First-principles data

formula & symmetry & system & functional & remark & result \\
\hline
ordered Hf$_{0.5}$Zr$_{0.5}$O$_{2}$ & Pc & interstitial Be ($\mathrm{Be_{i}}$) diffusion, an ordered alloy, path: the lowest for long-range travel along one line, charge +2 & GGA-PBEsol & not checked against measurements & migration energy barrier 0.89 eV \\
MoSi2 & I4/mmm & Pt migration by the interstitial mechanism & PBEsol on r2SCAN geometries & not checked against measurements & activation energy for migration within the (001) plane 3.28 eV; upper bound on the migration barrier for three-dimensional diffusion 3.87 eV \\
anatase TiO2 & I41/amd & Cl migration by the interstitial mechanism, path: the lowest for long-range travel within one plane, charge -1 & HSE & not checked against measurements & migration energy barrier 0.62 eV \\
diffusion of the Si vacancy along the (110) twin boundary in MnP-type NiSi & - & - & GGA-PBEsol & not checked against measurements & [001] migration barrier 0.61 eV; [1-10] migration barrier 0.61 eV; lowest-direction migration energy relative to bulk -0.34 eV; migration barrier in the easiest direction minus the bulk's, plus the segregation energy -1.02 eV \\
the Nb vacancy on Al/Nb-terminated D022 Al3Nb(112) & - & ideal cut & RPBE & the same calculation in r2SCAN missed its lab check on pure metals' adatoms; a lower path may exist; uses lower magnetic states in which it wasn't relaxed & energy barrier to migration parallel to [11-1] 4.90 eV; activation energy for diffusion along [11-1] (formation + migration), stoichiometric crystal at 300 °C 5.28 eV \\
rutile SnO2 & P42/mnm & H migration by the interstitial mechanism, path: the lowest for long-range travel along one line, charge +1 & r²SCAN & not checked against measurements & migration energy barrier 0.76 eV; migration volume (positive if pressure raises the barrier) -0.7 Å3; ∂E$_{m}$/∂ε$_{biax}$ in the (001) plane, tensile strain positive 5 meV/%; min. dE_m/dε over orientations (uniaxial stress ∥ [100], tensile ε > 0) -19 meV/%; maximum strain derivative of the migration barrier over orientations, uniaxial stress along [100] (tensile strain positive) 22 meV/% \\
fcc Cu & - & Mg–vacancy pair moving on the Cu sublattice, path: the lowest for long-range travel & r²SCAN & - & migration energy barrier 0.81 eV \\
HfAl & Cmcm & interstitial Hf & r²SCAN & this method missed its lab check on diffusion in compounds; its lowest form is Hf on Al's site plus Al interstitial; a lower path may exist & migration barrier along b 1.92 eV; total diffusion barrier along the b axis including defect formation, at stoichiometry and 300 °C 5.98 eV; migration barrier along the b axis relative to the lowest metastable state on the path 1.57 eV \\
ferroelectric orthorhombic HfO$_{2}$ & - & C–vacancy pair moving on the O sublattice, path: the lowest for long-range travel along one line, charge 0 & r²SCAN & not checked against measurements & migration energy barrier 1.50 eV \\
the Al vacancy on Al/Ru-terminated Os2Al3-type Ru2Al3(103) & - & ideal cut, lowest-energy termination & GGA-PBEsol & the same calculation in r2SCAN missed its lab check on pure metals' adatoms; uses lower magnetic states in which it wasn't relaxed & energy barrier to migration parallel to [010] 0.76 eV; activation energy for diffusion along [010] (formation + migration), stoichiometric crystal at 300 °C 1.65 eV \\
diffusion of the Al self-interstitial along the Σ5 (310)[001] symmetric tilt grain boundary in L12 Al3Sc & - & - & GGA-PBEsol & not checked against measurements & [001] migration barrier 0.02 eV \\
diffusion of the Al vacancy along the coincidence interface of Al3Sc(111) with Ta-terminated WC-type TaN(0001) & - & matched at 1:4 surface cells, rotated by 0°, TaN strained by -1.6% and -1.6% & RPBE & the same calculation in r2SCAN missed its lab check; an idealized interface & [10-1] migration barrier 0.98 eV; [-12-1] migration barrier 0.98 eV; lowest-direction migration energy relative to bulk 0.07 eV; migration barrier in the easiest direction minus the bulk's, plus the segregation energy 0.37 eV \\
Ni vacancy on Si-terminated fluorite NiSi2(311) & - & most stable bulk-truncated termination & GGA-PBEsol & the same calculation in r2SCAN missed its lab check on pure metals' adatoms; its lowest form is Si vacancy plus Si on Ni's site; a lower path may exist; a lower form of the defect may exist; may depend on the cell's size; this ideal face wouldn't be stable in equilibrium & energy barrier to migration parallel to [0-11] 1.71 eV; height of the saddle point above the unreconstructed defect for motion along [0-11] 1.26 eV \\
theta-Al$_{2}$O$_{3}$ & - & interstitial As ($\mathrm{As_{i}}$) diffusion, path: the lowest for long-range travel along one line, charge -1 & GGA-PBEsol & not checked against measurements & migration energy barrier 0.07 eV \\
NbC & Fm-3m & Cu migration by the vacancy mechanism, on Nb's site, paired with a vacancy of Nb & optB86b-vdW on r2SCAN geometries & not checked against measurements; activation energies built on it missed their lab check & E$_{m}$ (3D) 3.92 eV; highest saddle-point energy for solute jumps, relative to the most stable solute–vacancy pair 0.29 eV \\
TiTaN$_{2}$ & I4$_{1}$/amd & interstitial Mo ($\mathrm{Mo_{i}}$) diffusion, chemically ordered alloy & PBEsol on r2SCAN geometries & not checked against measurements & migration barrier E$_{m}$ (∥ [100]) 1.05 eV; E$_{m}$ (3D) 1.05 eV; formation energy of the highest transition state for Mo migration, referenced to bulk Mo 10.02 eV \\
W & Im-3m & vacancy-mediated migration of Li, replacing tungsten, with a tungsten-site vacancy as its partner & PBEsol on r2SCAN geometries & not checked against measurements & E$_{m}$ (3D) 1.74 eV; highest saddle-point energy for solute jumps, relative to the most stable solute–vacancy pair 0.53 eV; solute–vacancy binding enthalpy at 0 K (positive when the pair is bound) -0.03 eV \\
ZrB$_{2}$ & P6/mmm & vacancy-mediated migration of Cu, replacing zirconium, with a zirconium-site vacancy as its partner & PBEsol on r2SCAN geometries & not checked against measurements; an upper bound; activation energies built on it missed their lab check & activation energy for migration within the (001) plane 4.25 eV; highest saddle-point energy for solute jumps, relative to the most stable solute–vacancy pair 0.23 eV \\
β-Si$_{3}$N$_{4}$ & P6$_{3}$/m & interstitial Ag ($\mathrm{Ag_{i}}$) diffusion, path: the lowest for long-range travel along one line, charge +1 & r²SCAN & not checked against measurements & migration energy barrier 0.07 eV; migration volume (positive if pressure raises the barrier) 0.1 Å3; ∂E$_{m}$/∂ε$_{biax}$ in the (001) plane, tensile strain positive -7 meV/%; slope of the hopping barrier versus tensile strain for uniaxial loading along [100] -2 meV/% \\
cubic diamond (C) & - & interstitial vanadium diffusion, path: the lowest for long-range travel, charge 0 & GGA-PBEsol & - & migration energy barrier 2.26 eV \\
Ta$_{2}$N & P-31m & vacancy-mediated migration of Ag, replacing tantalum, with a tantalum-site vacancy as its partner & HSE06 on r2SCAN geometries & not checked against measurements; a hybrid on so coarse a k-mesh is unreliable in a metal; activation energies built on it missed their lab check & activation energy for migration within the (001) plane 4.25 eV \\
VN & P-6m2 & interstitial Ru ($\mathrm{Ru_{i}}$) diffusion & HSE06 on r2SCAN geometries & not checked against measurements; a lower path may be missing; a hybrid on so coarse a k-mesh is unreliable in a metal & migration barrier E$_{m}$ (∥ [001]) 1.21 eV \\
the Si adatom on Mo/Si-terminated A15 Mo3Si(100) & - & ideal cut, lowest-energy termination & RPBE & the same calculation in r2SCAN missed its lab check on pure metals' adatoms & migration energy along the faster of two perpendicular surface directions 0.52 eV; activation energy of diffusion, formation plus migration (along the faster of two perpendicular surface axes, stoichiometric crystal at 300 °C) 1.18 eV; migration barrier E$_{m}$ along the slower of two orthogonal in-plane axes 0.52 eV; activation energy of diffusion, formation plus migration (along the slower of two perpendicular surface axes, stoichiometric crystal at 300 °C) 1.18 eV \\
Al adatom on Al-terminated A15 Mo3Al(110) & - & most stable bulk-truncated termination & GGA-PBEsol & the same calculation in r2SCAN missed its lab check on pure metals' adatoms; this ideal face wouldn't be stable in equilibrium & energy barrier to migration parallel to [001] 0.84 eV; hopping barrier across [001] 1.34 eV \\